Computed values

Formula & Symmetry & System & Method & Remark & Result & measured \\
\hline
RbK4AuP2 & R-3m & - & hybrid DFT (HSE06) & - & theoretical band gap 1.67 eV & - \\
rhombohedral HfZrNiGa3 & R3m & - & PBEsol+DMFT & - & largest lasting moment of a d shell in the paramagnet 0.112 μB; largest instantaneous moment of a d shell 1.029 μB; mass enhancement of the quasiparticles 1.101 & - \\
orthorhombic Sc4PSb3 & Cmmm & - & DFT (PBEsol) & - & elastic Debye temperature 330.2 K & - \\
tetragonal WRuCo2 & I-4m2 & - & PBEsol+SOC & - & net moment 0.42 μB per atom & - \\
infinite-layer LaNiO2 & - & -3% biaxial strain in the (100) plane, other dimensions held & LDA (VWN) & - & density of states within about 0.2 eV of the Fermi level 0.305 states/eV per atom; mean Fermi velocity 5.013 10⁵ m/s; largest spin moment on one atom 0.000 μB & - \\
rhombohedral LaAuCuGa & R3m & on the lattice of LaNiCuGa & DFT (PBEsol) & - & resistivity from phonons at 300 K (in the basal plane) 36.93 μΩ cm; resistivity from phonons at 300 K (along c) 134.3 μΩ cm; electron-phonon coupling constant λ 1.103; electrons' mean free path at 300 K 3.735 nm & - \\
Rb2PdH6 & Fm-3m & at 3 GPa & DFT (r2SCAN) & - & lattice constant a 8.132 Å; density 3.501 g/cm³; mean distance to the nearest neighbour 1.908 Å; mean distance from the Rb site to its 12 nearest neighbours 2.904 Å & - \\
SrZrF6 & P312 & - & PET-MAD-S 1.6 (machine-learned potential) & - & lowest optical phonon at the zone centre (negative if imaginary) 65.13 cm⁻¹ & - \\
hexagonal SiS2 & P6322 & - & DFT (PBEsol) & - & lowest optical phonon at the zone centre (negative if imaginary) -168.9 cm⁻¹; mean electronic relative permittivity 5.420; long-wavelength refractive index (mean over directions) 2.328; birefringence (extraordinary less ordinary index) 0.161 & - \\
trigonal LiGaSe2 & P3m1 & - & DFT (PBEsol) & - & energy of formation -0.78 eV per atom & - \\
tetragonal Mg2CdZnTe4 & I-42m & - & DFT (r2SCAN) & - & lowest optical phonon at the zone centre (negative if imaginary) 49.72 cm⁻¹; mean lattice thermal conductivity at 300 K 6.651 W/(m K); lattice thermal conductivity across the c axis at 300 K 6.852 W/(m K); mean lattice thermal conductivity at 300 K with a single isotope of each element 6.838 W/(m K) & - \\
monoclinic Cu2ZnIn2Se3S2 & Cm & - & PET-OMAD-S (machine-learned potential) & - & energy of formation -0.49 eV per atom & - \\
4H-ZnS & - & - & B1WC & - & theoretical band gap 3.25 eV & band gap 3.85 eV (4H) \\
CdHfZn & I4mm & - & PET-OMat-S (machine-learned potential) & - & energy of formation -0.08 eV per atom & - \\
hexagonal Au3Pd2In & P-6m2 & - & hybrid DFT (HSE06) & doubtful: it includes the strain energy of another functional's geometry & energy of formation -0.20 eV per atom & - \\
rhombohedral Y2TeS & R3m & - & HISS & - & theoretical band gap 0.00 eV & - \\
orthorhombic NbSi3CGe3 & Amm2 & - & DFT (PBEsol) & - & volume 15.4 Å³ per atom & - \\
Ir5CuAl4 & P4/mmm & on the lattice of Ni5CuAl4 & DFT (LDA) & - & density of states within about 0.2 eV of the Fermi level 0.234 states/eV per atom & - \\
hexagonal LaPd2Ga & P63/mmc & on the lattice of ScPd2Ga & hybrid DFT (HSE06) & - & density of states within about 0.2 eV of the Fermi level 0.348 states/eV per atom & - \\
orthorhombic VRu2 & Immm & +1.6% biaxial strain in the (100) plane & DFT (PBEsol) & without LO-TO splitting & top optical phonon 225 cm⁻¹ & - \\
TiSiC2 & P3m1 & at 6 GPa & N12 & - & volume 10.8 Å³ per atom & - \\
tetragonal W2GaP & P4mm & on the lattice of W2SiP & DFT (PBEsol) & - & lowest optical phonon at the zone centre (negative if imaginary) 145.4 cm⁻¹ & - \\
tetragonal TiTa2W5 & I4/mmm & - & DFT (LDA) & - & theoretical band gap 0.00 eV & - \\
tetragonal MgTaZn & P4/nmm & - & hybrid DFT (HSE06) & - & energy of formation 0.03 eV per atom & - \\
tetragonal TaCoGe & P4/nmm & - & PBEsol+DMFT & - & largest lasting moment of a d shell in the paramagnet 0.128 μB; largest instantaneous moment of a d shell 1.394 μB; mass enhancement of the quasiparticles 1.207 & - \\
Ga3AlP2Sb2 & Cmm2 & - & DFT (r2SCAN) & - & lowest optical phonon at the zone centre (negative if imaginary) 70.79 cm⁻¹ & - \\
B2 PdCu & Pm-3m & - & HISS & without LO-TO splitting & top optical phonon 210 cm⁻¹ & - \\
cubic NaSrBi & F-43m & - & TM & doubtful & hole mass (harmonic mean over directions) 2.695 m_e & - \\
cubic TiRh3 & Pm-3m & +1.5% uniaxial strain along [111] & hybrid DFT (HSE06) & - & density of states within about 0.2 eV of the Fermi level 0.602 states/eV per atom; mean Fermi velocity 5.562 10⁵ m/s; energy relative to the unstrained cell 4.210 meV/atom; uniaxial stress, positive in tension 6.503 GPa & - \\
monoclinic Y2Co2RhGe & C2/m & - & vdW-DF3-opt2 & - & density of states within about 0.2 eV of the Fermi level 0.856 states/eV per atom & - \\
NbCd2Ag & P4/mmm & - & PET-OMAD-S (machine-learned potential) & - & volume 18.0 Å³ per atom & - \\
Bi4Se3O4 & Amm2 & - & HLE16 & - & mean electron mass 0.56 electron masses & - \\